Hf₂RhAl₃ (P6₃/mmc, hexagonal) by r2SCAN meta-GGA => total magnetic moment per atom 0.24 Bohr magnetons per atom